Computed values

GGA-PBEsol predicts that Cd replacing Na (Cd_Na) in MgNaSb in P4/nmm (6.25% Cd) (remark: doubtful: the moment doesn't fit the electron count, so bands are partly filled on this k-mesh) has a net μ_spin per cell of 0.748 Bohr magnetons and a largest local magnetic moment (spin contribution) of 0.116 Bohr magnetons.
HSE predicts that Zn substituting for Ag in CrAg3Se4 in P-43m (1 in 12) has a net μ_spin per cell of 5.39 Bohr magnetons and a largest local magnetic moment (spin contribution) of 2.613 Bohr magnetons.